First-principles data

## the transition state in the aqueous cleavage of the Zr-N bond of ZrF3-NH2 (a cluster model of the oxidised surface of a nitride of Zr) by water, 3 further explicit waters, in pure water, hydrolysis; at this point: Zr-N breaks
B3LYP-D4/C-PCM results
Zr-N distance (bond to the leaving group): 2.998 Å
magnitude of the imaginary frequency: 154 cm-1

## clean (0001) face of Al2O3 in the alpha phase, Se atom (bonded to 2 H, and to Al of the surface) of intact adsorbed H2Se, coverage 0.73 × 10¹⁴ cm⁻²
PBEsol ΔSCF on r2SCAN+rVV10 geometries results
remark: not checked against measurements; at best metastable, as a reacted form is lower
core-level Se 3d5/2 binding-energy shift (relative to Se bonded to 2 H in gaseous H2Se): -0.49 eV

## CH3CH2CH2N(CH3)CH3 adspecies on the Al termination of Ni2Al3(10-11)
optB88-vdW//rev-vdW-DF2 results
remark: the same calculation in rev-vdW-DF2 missed its lab check on binding energies
harmonic free energy of adsorption at 10 Pa (200 °C): 0.17 eV
harmonic free energy of adsorption at 10 Pa (300 °C): 0.44 eV
harmonic free energy of adsorption at 10 Pa (400 °C): 0.70 eV

## bulk SnO2 (P42/mnm) in which V substitutes for 4.17 mol% of the Sn (dopant density 1.1×10²¹ cm⁻³), regularly spaced neutral dopants, constrained to the pristine r2SCAN cell, no SO coupling
TASK on r2SCAN geometries results
remark: not checked against measurements; other states lie between the host-like edges
calculated gap between the doped cell's filled and empty bands (at the sampled k-points): 1.094 eV

## tetragonal Ta4N5 (I4/m), Ge-on-Ta substitution (Ge_Ta)
optB86b-vdW on r2SCAN geometries results
remark: not checked against measurements
solution energy (against bulk Ge and bulk Ta): 4.61 eV

## an extra Zn atom in amorphous SiBCN with 8% H, Fermi level at mid-gap
HSE06 on r2SCAN geometries results
remark: not checked against measurements; the glass is a bond-switching model; no lower charge was tried; the guest binds to a flaw of the glass in some cells
most stable charge state: 0.00 e

## a-Al2SiO5, reaction Al-O + HBr → Al-Br + H-O of one molecule with one Al-O bond, for one 1.81 Å Al–O linkage taken as typical, its target Al having 4 bonds to O and its leaving O bridging 3 Al at 110° and 115° to the linkage, computed before adding the molecule
r2SCAN+rVV10 results
remark: a learned potential made the glass
Bader charge of the attacked Al: 2.49 e
Bader charge of the leaving O: -1.66 e

## bare m-HfO2(-111) surface, N atom (bonded to 3 F, and to Hf of the surface) of intact adsorbed NF3, coverage 0.76 × 10¹⁴ cm⁻²
r2SCAN ΔSCF on r2SCAN+rVV10 geometries results
remark: not checked against measurements; at best metastable, as a reacted form is lower
initial-state part of the N 1s shift (relative to N bonded to 3 F in gaseous NF3): 1.05 eV

## HfO2 with the monoclinic P21/c structure and 12.5% cationic substitution by Ce, on a (001) polar-phase template at -2% epitaxial strain, in its own energetically favored orientation, one Hf28Ce4O64 quasirandom configuration
r2SCAN results
remark: not checked against measurements; the monoclinic phase is strongly distorted
mean static permittivity (at fixed strain): 20.3
static permittivity normal to the film (at fixed strain, with its long axis along the film's normal and its twofold axis in the film's plane): 18.1
mean optical permittivity: 4.82
lowest principal static permittivity (at fixed strain): 17.5
middle principal static permittivity (at fixed strain): 19.1
highest principal static permittivity (at fixed strain): 24.3

## MgO(111) (hydroxylated, bridging OH: 13.1 nm⁻²), Hf atom (bonded to 4 N, and to O of the surface) of intact adsorbed Hf(NMe2)4, coverage 1.09 × 10¹⁴ cm⁻²
r2SCAN on r2SCAN+rVV10 geometries results
Bader charge of Hf (ground state): 2.40 e
Bader charge of Hf (with the core hole, counting its charge): 2.39 e
adsorbate's gain of Bader electrons with the core hole (which overstates the charge transfer): 0.17

## amorphous In2O3, reaction In-O + H2 → In-H + H-O of one molecule with one In-O bond, at one 2.23 Å bond picked as typical, with the attacked In bonded to 6 O, and the leaving O to 4 In at angles of 101°, 103° and 114° to the bond
transition-state theory on r2SCAN+rVV10 results
remark: not checked against measurements; a learned potential made the glass; other bonds change too; reducing the cations instead may be far more favourable; rough, as the saddle's unstable mode wasn't resolved; no tunnelling or back reaction
log10 of the prefactor in s⁻¹ (including the zero-point term, 25 °C): 12.4
log10 of the prefactor in s⁻¹ (including the zero-point term, 400 °C): 12.4
log10 of the prefactor in s⁻¹ (including the zero-point term, 900 °C): 12.4

## isolated slab with 8 metal-atom layers built from bulk ferroelectric Pca21 ZrO2 in the (101) orientation, polar axis: c, adsorbed H2O: 3 per face, cell area: 37 Å²
one-shot HSE06 on r2SCAN+rVV10 orbitals and geometries results
remark: not checked against measurements; includes the effect of the field from its faces' net charge; it may have no barrier to the lower form; only metastable
excess energy per surface area (mean of both faces, relative to the crystal and free H2O at 0 K): 0.082 J/m²
energy relative to the bulk monoclinic (P21/c) phase and free H2O at 0 K: 86.2 meV per cation